Simulation summary

Calculations on the aqueous reaction between the F⁻ anion and Si(OH)₃-CH₂SiH₃ (a cluster analogue of SiC or SiCO) that breaks the Si–C linkage (no further explicit waters, etchant at 1 mol/L, associative path) with ωB97M-V/SMD//B3LYP-D4 (remark: this method missed its lab check; with so few waters the separated reactants lie too high, so the etchant seems too reactive) yield an electronic energy of the pre-reaction complex with respect to the separated reactants of -55.1 kJ mol⁻¹, a ΔE_elec of TS1 (Si-F formation) vs. separated reactants of -45.2 kJ mol⁻¹, an electronic energy of the adduct intermediate relative to the separated reactants of -69.7 kJ mol⁻¹, an E_elec(TS2, Si–C breaking and H transfer) − E_elec(separated reactants) of 27.5 kJ mol⁻¹ and a ΔE_elec of the product complex vs. separated reactants of -131.5 kJ mol⁻¹.
Calculations on cleavage of the Si–O bond in Si(OSiH₃)₂(CH₃)-OSiH₃, a molecular model of low-k organosilicate glass, by the H₂PO₄⁻ ion in water (3 additional explicit H₂O, etchant at 1 mol L⁻¹, associative reaction path) with ωB97M-V/SMD//B3LYP-D4 (remark: this method missed its lab check) yield an electronic energy of the pre-reaction complex with respect to the separated reactants of -38.0 kJ mol⁻¹, a ΔE_elec of TS1 (Si-O formation) vs. separated reactants of -8.4 kJ mol⁻¹, an electronic energy of the adduct intermediate relative to the separated reactants of -15.8 kJ mol⁻¹, an E_elec(TS2, Si–O breaking and H transfer) − E_elec(separated reactants) of 10.2 kJ mol⁻¹ and a ΔE_elec of the product complex vs. separated reactants of -41.7 kJ mol⁻¹.
With ωB97M-V/SMD//B3LYP-D4, we obtain for the aqueous cleavage of the Ge-Si bond of Ge(OSiH3)(SiH3)2-SiH3 (a cluster model of SiGe under its native oxide) by HF (3 more waters included explicitly, 1 mol dm⁻³ etchant, proceeds directly with no adduct) (remark: this method missed its lab check) an electronic energy of the pre-reaction complex with respect to the separated reactants of -26.3 kJ mol⁻¹, an electronic energy of the transition state relative to the separated reactants (Ge-F forms, Ge-Si breaks and 3 H transfers) of 106.1 kJ/mol and a ΔE_elec of the product complex vs. separated reactants of -52.9 kJ mol⁻¹.
Calculations on Ge–Ge bond oxidation in GeH(GeH₃)(OH)-GeH₃ (a germanium cluster model) by H₂O₂ in aqueous solution (1 M etchant, +3 explicit H2O, multi-step oxidation) with ωB97M-V/SMD//B3LYP-D4 (remark: this method missed its lab check) yield an electronic energy of the pre-reaction complex with respect to the separated reactants of -36.9 kJ mol⁻¹, an electronic energy of TS1 (Ge–O bond formation and 2 H transfers) relative to the separated reactants of 62.2 kJ mol⁻¹, an electronic energy of the adduct intermediate relative to the separated reactants of 42.6 kJ mol⁻¹, an electronic energy of the second transition state relative to the separated reactants (Ge-O forms, Ge-Ge breaks and O-O breaks) of 97.6 kJ/mol and a ΔE_elec of the product complex vs. separated reactants of -417.0 kJ mol⁻¹.
Calculations on the aqueous cleavage of the Zn-O bond of Zn(OH)(H2O)2-OIn(OH)2(H2O) (a cluster model of an oxide of In, Ga, Zn or Sn, such as IGZO or ITO) by oxalic acid (with 3 extra explicit water molecules and 1 M etchant, route where the new group first attaches to the metal) with ωB97M-V/SMD//B3LYP-D4 (remark: this method missed its lab check; includes the metal's uptake of water; the metal may hold too few waters; forms with a further bridge, which can be much lower, were left out) yield an electronic energy of the pre-reaction complex with respect to the separated reactants of -144.2 kJ mol⁻¹, a ΔE_elec of TS1 (Zn-O formation) vs. separated reactants of -130.0 kJ mol⁻¹, an electronic energy of the 1st intermediate (target bond intact, non-water ligand added to the metal) minus the sum of the electronic energies of the isolated reactants of -158.1 kJ mol⁻¹, an electronic energy of IM2 (uncleaved, with a new non-water group attached to the metal) relative to the sum of the isolated reactant energies of -184.5 kJ mol⁻¹ and a ΔE_elec of the product complex vs. separated reactants of -148.2 kJ mol⁻¹.
With ωB97M-V/SMD//B3LYP-D4, we obtain for cleavage of the Si–O bond by the oxygen atom of NH₂OH in a Si(OSiH₃)₃-OH cluster representing SiO₂ in water (3 additional explicit H₂O, etchant at 1 mol L⁻¹, associative reaction path) (remark: this method missed its lab check) an electronic energy of the pre-reaction complex with respect to the separated reactants of -37.7 kJ mol⁻¹, a ΔE_elec of TS1 (Si-O formation) vs. separated reactants of -20.5 kJ mol⁻¹, an electronic energy of INT1 (adduct) relative to the isolated reactants of -44.9 kJ mol⁻¹, a relative electronic energy of TS2 (H transfer, separated reactants as zero) of 4.9 kJ mol⁻¹, a relative electronic energy of the second intermediate (adduct, separated reactants set to zero) of -2.7 kJ mol⁻¹ and a ΔEel of the Si–O bond-breaking transition state TS3 vs. separated reactants of 5.9 kJ mol⁻¹.
Calculations on Ge-Si bond oxidation by H₂O₂ + HCl in water (SiGe, cluster model Ge(SiH₃)(OH)₂-SiH₃) (3 extra waters included explicitly, relative to the preassociated etchant at 1 M, multistep oxidation path) with ωB97M-V/SMD//B3LYP-D4 (remark: this method missed its lab check) yield an electronic energy of the pre-reaction complex with respect to the separated reactants of -59.3 kJ mol⁻¹, an electronic energy of the first transition state relative to the separated reactants (Si-O forms, Ge-Si breaks and 2 H transfers) of 24.1 kJ/mol, an electronic energy of the intermediate relative to the separated reactants (with the bond broken and nothing in its place) of -61.8 kJ/mol, an electronic energy of the second transition state relative to the separated reactants (Ge-O forms, O-O breaks and 2 H transfers) of 5.6 kJ/mol and a ΔE_elec of the product complex vs. separated reactants of -513.6 kJ mol⁻¹.
With ωB97M-V/SMD//B3LYP-D4, we obtain for aqueous-phase scission of the silicon–germanium bond in SiH₂(OH)-Ge(GeH₃)₃ (a molecular model for SiGe) by the F⁻ ion (3 additional explicit H₂O, etchant at 1 mol L⁻¹, associative reaction path) (remark: this method missed its lab check) an electronic energy of the pre-reaction complex with respect to the separated reactants of -48.6 kJ mol⁻¹, a ΔE_elec of TS1 (Si-F formation) vs. separated reactants of -22.1 kJ mol⁻¹, an electronic energy of INT1 (adduct) relative to the isolated reactants of -57.2 kJ mol⁻¹, an Eel(TS2, Si–Ge cleavage) − Eel(separated reactants) of -51.2 kJ mol⁻¹, an electronic energy of the second intermediate (bond cleaved, new group on the central atom) relative to the separated reactants of -74.9 kJ mol⁻¹ and an electronic energy ΔE of the third TS (transfer of H) measured from the isolated reactants of -36.2 kJ mol⁻¹.
Calculations on the cleavage of the Y–O bond by aqueous HF₂⁻ in the Y(OH)₂(H₂O)-OY(OH)₂(H₂O) cluster model of Y₂O₃ (with 3 extra explicit water molecules and 1 M etchant, route where the new group first attaches to the metal) with ωB97M-V/SMD//B3LYP-D4 (remark: this method missed its lab check; includes the metal's uptake of water; the metal may hold too few waters; forms with a further bridge, which can be much lower, were left out) yield an electronic energy of the pre-reaction complex with respect to the separated reactants of -164.1 kJ mol⁻¹, a ΔE_elec of TS1 (Y-F formation) vs. separated reactants of -156.8 kJ mol⁻¹, an electronic energy of the 1st intermediate (target bond intact, non-water ligand added to the metal) minus the sum of the electronic energies of the isolated reactants of -217.3 kJ mol⁻¹, a ΔEel(TS2, Y–F formation) vs. separated reactants of -176.2 kJ mol⁻¹, an electronic energy of IM2 (uncleaved, with a new non-water group attached to the metal) relative to the sum of the isolated reactant energies of -234.1 kJ mol⁻¹ and a ΔEel of the Y–O bond-breaking transition state TS3 vs. separated reactants of -183.7 kJ mol⁻¹.
With ωB97M-V/SMD//B3LYP-D4, we obtain for the breaking of the Ge-O bond in a cluster model of SiGe, GeH₂(SiH₃)-OH, by aqueous H₂O₂ along a pathway that preserves the latter's O-O bond (3 additional explicit H₂O, etchant at 1 mol L⁻¹, associative reaction path) (remark: this method missed its lab check) an electronic energy of the pre-reaction complex with respect to the separated reactants of -32.9 kJ mol⁻¹, an electronic energy of TS1 (Ge–O bond formation and 2 H transfers) relative to the separated reactants of 43.5 kJ mol⁻¹, an electronic energy of the adduct intermediate relative to the separated reactants of 43.0 kJ mol⁻¹, an electronic energy of the second transition state (Ge–O bond breaking with 2 hydrogen transfers) with respect to the isolated reactants of 43.6 kJ mol⁻¹ and a ΔE_elec of the product complex vs. separated reactants of -31.1 kJ mol⁻¹.
Calculations on GeO₂ etching by aqueous HF₂⁻ plus NH₄⁺ (cluster Ge(OH)₃-OGe(OH)₃, Ge-O bond broken) (explicit solvation by 3 extra waters, 1 molar etchant in preassociated form, associative channel) with ωB97M-V/SMD//B3LYP-D4 (remark: this method missed its lab check) yield an electronic energy of the pre-reaction complex with respect to the separated reactants of -65.6 kJ mol⁻¹, a ΔE_elec of TS1 (Ge-F formation) vs. separated reactants of -56.5 kJ mol⁻¹, an electronic energy of INT1 (adduct) relative to the isolated reactants of -79.6 kJ mol⁻¹, a relative electronic energy of TS2 (H transfer, separated reactants as zero) of -77.8 kJ mol⁻¹, a relative electronic energy of the second intermediate (adduct, separated reactants set to zero) of -83.7 kJ mol⁻¹ and a ΔEel of the Ge–O bond-breaking transition state TS3 vs. separated reactants of -66.7 kJ mol⁻¹.
With ωB97M-V/SMD//B3LYP-D4, we obtain for the cleavage of the Ga–As bond by aqueous OH⁻ in the Ga(OH)₂(H₂O)-AsH₂ cluster model of GaAs (hydrolysis in 1 M etchant with 4 extra explicit solvent waters) (remark: this method missed its lab check; includes the metal's uptake of water; the metal may hold too few waters) an electronic energy of the pre-reaction complex with respect to the separated reactants of -133.7 kJ mol⁻¹, an electronic energy of the intermediate relative to the separated reactants (with the bond broken and no new group other than water on the metal) of -54.5 kJ/mol, a relative electronic energy of TS2 (H transfer, separated reactants as zero) of -39.1 kJ mol⁻¹ and a ΔE_elec of the product complex vs. separated reactants of -111.9 kJ mol⁻¹.
Calculations on silicon oxidation by aqueous H₂O₂ in the cluster approximation (Si-Si bond of SiH₂(OH)-Si(SiH₃)₃) (1 M etchant, +3 explicit H2O, multi-step oxidation) with ωB97M-V/SMD//B3LYP-D4 (remark: this method missed its lab check) yield an electronic energy of the pre-reaction complex with respect to the separated reactants of -36.2 kJ mol⁻¹, an electronic energy of the first transition state (Si–O bond formation with hydrogen transfer) with respect to the isolated reactants of 11.2 kJ mol⁻¹, a ΔE(TS2, 2 H transfers) relative to separated reactants of 10.0 kJ mol⁻¹, a relative electronic energy of the second intermediate (adduct, separated reactants set to zero) of -23.9 kJ mol⁻¹, an electronic energy of the third transition state relative to the separated reactants (Si-O forms, Si-Si breaks, O-O breaks and H transfer) of 25.6 kJ/mol and a ΔE_elec of the product complex vs. separated reactants of -546.4 kJ mol⁻¹.
Calculations on Si–O bond cleavage in Si(OH)₃-OSn(OH)₃ (tin silicate cluster model) by OH⁻ in aqueous solution (3 additional explicit H₂O, etchant at 1 mol L⁻¹, associative reaction path) with ωB97M-V/SMD//B3LYP-D4 (remark: this method missed its lab check; includes the metal's uptake of water; the metal may hold too few waters; forms with a further bridge, which can be much lower, were left out) yield an electronic energy of the pre-reaction complex with respect to the separated reactants of -180.4 kJ mol⁻¹, an electronic energy of TS1 (Si–O bond formation and 2 H transfers) relative to the separated reactants of -65.6 kJ mol⁻¹, an electronic energy of the adduct intermediate relative to the separated reactants of -134.5 kJ mol⁻¹, an Eel(TS2, Si–O cleavage) − Eel(separated reactants) of -123.9 kJ mol⁻¹ and a ΔE_elec of the product complex vs. separated reactants of -168.2 kJ mol⁻¹.
With ωB97M-V/SMD//B3LYP-D4, we obtain for the aqueous cleavage of the Si-O bond of Si(CH2NH2)(OH)2-OSiH3 (a cluster model of a low-k film or a silane's monolayer) by OH⁻ (3 additional explicit H₂O, etchant at 1 mol L⁻¹, associative reaction path) (remark: this method missed its lab check) an electronic energy of the pre-reaction complex with respect to the separated reactants of -98.4 kJ mol⁻¹, an electronic energy of the first transition state (Si–O bond formation with hydrogen transfer) with respect to the isolated reactants of -43.3 kJ mol⁻¹, an electronic energy of the adduct intermediate relative to the separated reactants of -87.8 kJ mol⁻¹, an Eel(TS2, Si–O cleavage) − Eel(separated reactants) of -63.7 kJ mol⁻¹ and a ΔE_elec of the product complex vs. separated reactants of -104.4 kJ mol⁻¹.
Calculations on the cleavage of the Si–H bond in the SiGe cluster model Si(GeH₃)(SiH₃)₂-H by aqueous F⁻ (3 additional explicit H₂O, etchant at 1 mol L⁻¹, associative reaction path) with ωB97M-V/SMD//B3LYP-D4 (remark: this method missed its lab check) yield an electronic energy of the pre-reaction complex with respect to the separated reactants of -23.8 kJ mol⁻¹, a ΔE_elec of TS1 (Si-F formation) vs. separated reactants of -9.4 kJ mol⁻¹, an electronic energy of the adduct intermediate relative to the separated reactants of -16.5 kJ mol⁻¹, an electronic energy of TS2 (Si–H bond cleavage and H transfer) relative to separated reactants of 69.1 kJ mol⁻¹ and a ΔE_elec of the product complex vs. separated reactants of -49.5 kJ mol⁻¹.